1. monoclinic Al5In2P4Sb3 [#8], neutral P vacancy (site 2 of 4), vs. pure elements, 70 atoms/cell: hybrid DFT (HSE06) (remark: doubtful: it includes the strain energy of another functional's geometry) defect formation energy 3.89 eV
2. MgY3Ni8 [Cm], neutral Y vacancy (next to 12 Ni and 4 Y), 36-atom cell, from the pure elements: DFT (LDA) (remark: doubtful: it includes the strain energy of another functional's geometry) defect formation energy 1.97 eV
3. Rb3NbSe3Te [R3m], neutral Rb interstitial, 32-atom cell, from the pure elements: PET-OMat-S (machine-learned potential) defect formation energy -0.10 eV
4. tetragonal ZnTl2SiTe4 [#121], neutral Tl vacancy, vs. pure elements, 32 atoms/cell: MACE-MPA-0 (machine-learned potential) defect formation energy 0.74 eV
5. MgCdSTe [P3m1], neutral Cd-on-Te antisite (site 1 of 3), 36-atom cell, from the pure elements: DFT-PBEsol defect formation energy 2.64 eV
6. Ru4Zn2GaGe [P4/mmm], neutral Ge-on-Ru antisite, 32-atom cell, from the pure elements: DFT (r2SCAN) defect formation energy 0.72 eV
7. tetragonal titanium tantalum carbide (TiTaC2) [#123], neutral Ti vacancy, vs. pure elements, 32 atoms/cell: AM05 (remark: doubtful: it includes the strain energy of another functional's geometry) defect formation energy 6.80 eV
8. trigonal titanium nickel silicide (TiNi2Si6) [#164], neutral Ni vacancy, vs. pure elements, 36 atoms/cell: hybrid DFT (HSE06) (remark: doubtful: it includes the strain energy of another functional's geometry) defect formation energy 2.44 eV
9. Be12W [I4/mmm], neutral H interstitial, 52-atom cell, W-rich: DFT-PBEsol defect formation energy 0.83 eV
10. orthorhombic ordered Ga0.375Al0.625P [#38], neutral H interstitial, vs. pure elements, 32 atoms/cell: DFT-PBEsol defect formation energy 1.65 eV
11. monoclinic Al6PAs5 [#8], neutral antisite Al on the As sublattice (site 2 of 3), vs. pure elements, 36 atoms/cell: DFT-PBEsol defect formation energy 3.80 eV
12. NbPd2Al [P4/mmm], neutral Nb-on-Pd antisite, 32-atom cell, from the pure elements: r²SCAN+SOC (remark: doubtful: it includes the strain energy of another functional's geometry) defect formation energy 1.55 eV
13. monoclinic PbP2O6 [#14], neutral H interstitial, vs. pure elements, 72 atoms/cell: r²SCAN+rVV10 defect formation energy 2.53 eV
14. orthorhombic YSO [#64], neutral native O interstitial, vs. pure elements, 36 atoms/cell: DFT-PBEsol (remark: doubtful: it relaxed to a cell whose proportions differ from the given one's by over 8%) defect formation energy -0.94 eV
15. tetragonal Zr-Pt-Ga compound Zr2PtGa2 [#127], neutral Pt vacancy, vs. pure elements, 30 atoms/cell: DFT-PBEsol defect formation energy 3.91 eV
16. HfTi3Mo4C8 [P2/m], neutral C vacancy (site 3 of 3), 32-atom cell, from the pure elements: DFT-PBEsol defect formation energy -0.27 eV
17. trigonal ordered PtS0.5Se1.5 [#156], neutral H interstitial, vs. pure elements, 24 atoms/cell: r²SCAN+D3(BJ) defect formation energy 0.70 eV
18. Hf4MoC5 [R-3m], neutral C interstitial, 30-atom cell, from the pure elements: PET-OMat-S (machine-learned potential) defect formation energy 3.98 eV
19. rhombohedral tantalum niobium tungsten carbide (Ta2NbWC3) [#160], neutral antisite W on the Ta sublattice (3-fold site), vs. pure elements, 28 atoms/cell: MS-B86bl (remark: doubtful: it includes the strain energy of another functional's geometry) defect formation energy 0.81 eV
20. Co6PtNi2Al3 [C2/m], neutral Co vacancy (next to 4 Al, 4 Co, 3 Ni and 1 Pt), 24-atom cell, from the pure elements: hybrid DFT (HSE06) (remark: doubtful: it includes the strain energy of another functional's geometry) defect formation energy 0.00 eV
21. trigonal SnHfS2Te2 [#156], neutral Te vacancy (site 2 of 4), vs. pure elements, 36 atoms/cell: HSE06+D3(BJ) (remark: doubtful: it includes the strain energy of another functional's geometry) defect formation energy 3.57 eV
22. Hf2NbSiC4 [Pmc21], neutral Si vacancy, 32-atom cell, from the pure elements: DFT-PBEsol defect formation energy 4.26 eV
23. cubic zinc chromium telluride (ZnCr2Te4) [#227], neutral Zn vacancy, vs. pure elements, 28 atoms/cell: r²SCAN+rVV10 defect formation energy 1.27 eV
24. tetragonal Sc-Pt-Au compound ScPtAu [#107], neutral antisite Au on the Sc sublattice, vs. pure elements, 27 atoms/cell: PET-OMat-S (machine-learned potential) defect formation energy 2.78 eV
25. orthorhombic Zn6S3Se2Te [#21], neutral Se vacancy, vs. pure elements, 24 atoms/cell: DFT (LDA) (remark: doubtful: it includes the strain energy of another functional's geometry) defect formation energy 3.89 eV
26. cubic Mg-Zr-Au-Ag compound MgZrAuAg [#216], neutral Zr vacancy, vs. pure elements, 32 atoms/cell: DFT-PBEsol defect formation energy 1.85 eV
27. monoclinic lanthanum zirconium chromium nitride (LaZr2CrN4) [#11], neutral Cr vacancy, vs. pure elements, 32 atoms/cell: hybrid DFT (HSE06) (remark: doubtful: it includes the strain energy of another functional's geometry) defect formation energy -0.99 eV
28. orthorhombic ordered In0.5Al0.5P [#39], neutral native Al interstitial, vs. pure elements, 32 atoms/cell: DFT-PBEsol defect formation energy 3.07 eV
29. tetragonal ordered In0.2Al0.8Sb [#119], neutral native Al interstitial, vs. pure elements, 30 atoms/cell: DFT (r2SCAN) defect formation energy 2.57 eV
30. tetragonal Sc-Al compound Sc5Al3 [#123], neutral He interstitial, Sc-rich case, periodic cell with 32 atoms: DFT (r2SCAN) defect formation energy 1.83 eV
31. trigonal MoTaS3Se [#156], neutral Mo vacancy (next to 3 S and 3 Se), vs. pure elements, 36 atoms/cell: hybrid DFT (HSE06) (remark: doubtful: it includes the strain energy of another functional's geometry) defect formation energy 6.52 eV
32. CaTi2O4-type Cr2MgO4, neutral O vacancy (next to 4 Cr), vs. pure elements, 42 atoms/cell: MS-B86bl (remark: not the ground state; doubtful: it includes the strain energy of another functional's geometry) defect formation energy 4.79 eV